Computed values

Within r2SCAN with HSE06 band edges, AlIr in contact with a-ZrO$_{2}$ (remark: a learned potential made the glass; doubtful) is found to have a p-type Schottky barrier of 3.815 eV.
Al0.5625Ga0.4375N/Al0.75Ga0.25N on Al0.75Ga0.25N(0001) was studied in HSE06 with spin–orbit coupling (remark: this method failed a lab check: barrier for holes), where its band offset VBM(Al$_{0.5625}$Ga$_{0.4375}$N) − VBM(Al$_{0.75}$Ga$_{0.25}$N) equals 0.142 eV.
Within r2SCAN+rVV10, AlGaN$_{2}$(010) (Pmc2$_{1}$) grown on HfN(100) (Fm$\bar{3}$m) (remark: this method missed its lab check) is found to have a film ε$_{∞}$,zz (z along the surface normal) of 4.75.
P63/mcm Nb5N6(0001) on Pm-3m PrHg(111) was studied in r2SCAN+rVV10, where its separation work equals 3.00 J/m2, its shortest nearest-neighbor distance across the interface equals 2.57 angstrom and its Φ(Nb$_{5}$N$_{6}$) − Φ(PrHg) equals 0.77 eV.
Within r2SCAN+rVV10 with HSE06 band edges, ZnSiO$_{3}$(010) (C2/c) contacted by ZrGe$_{2}$(021) (Cmcm) (remark: this method failed a lab check: a barrier's change between two metals on one substrate) is found to have an n-type Schottky barrier of 1.47 eV and a p-type Schottky barrier of 4.08 eV.
a Ba$_{2}$ZrS$_{4}$(001) (I4/mmm)/Al$_{2}$O$_{3}$(01$\bar{1}$2) (R$\bar{3}$c) heterostructure was studied in r2SCAN+rVV10 with HSE06 band edges, where its band offset VBM(Ba$_{2}$ZrS$_{4}$) − VBM(Al$_{2}$O$_{3}$) equals 2.21 eV and its band offset CBM(Ba$_{2}$ZrS$_{4}$) − CBM(Al$_{2}$O$_{3}$) equals -4.63 eV.
an InSb/InPSb (Sb content 75%) heterostructure, strained to InSb (001) was studied in HSE06 with spin–orbit coupling (remark: a layer has next to no gap), where its band offset CBM(InP$_{0.25}$Sb$_{0.75}$) − CBM(InSb) equals -0.203 eV, its band offset VBM(InSb) − VBM(InP$_{0.25}$Sb$_{0.75}$) equals 0.029 eV, its calculated band gap E$_{g}$ of InSb equals 0.077 eV and its calculated band gap E$_{g}$ of InP$_{0.25}$Sb$_{0.75}$ equals -0.097 eV.
InGaO$_{3}$(11$\bar{2}$0) (P6$_{3}$/mmc) grown on BaTiO$_{3}$(11$\bar{2}$0) (R3m) was studied in r2SCAN+rVV10, where its separation work equals 1.43 J/m2, its shortest nearest-neighbor distance across the interface equals 1.89 angstrom and its interfacial dipole energy equals -0.22 eV.